{"formula": "trigonal Sn₄GeSiO₈", "sg": "P3m1, no. 156", "xc": "PW91", "remark": "doubtful: it includes the strain energy of another functional's geometry", "ΔEf [eV per atom]": -1.40}
{"formula": "tetragonal Y₂PdInGe₄", "sg": "P4/mmm, no. 123", "xc": "GGA-PBE", "ΔEf [eV per atom]": -0.51}